Simulation summary

hybrid DFT (HSE06) predicts that CsHSe₃ (space group P2₁) (remark: without LO-TO splitting) has a top zone-centre optical mode of 1913 1/cm. DFT (PBEsol) predicts that Al3PAs2 (space group Cmc21) has a hole effective mass (harmonic mean over directions) of 0.346 m_0, a shear modulus (VRH average) of 40.00 GPa, a VRH Young's modulus of 102.3 GPa, a ν_VRH of 0.279 and a HV (empirical estimate) of 6.040 GPa.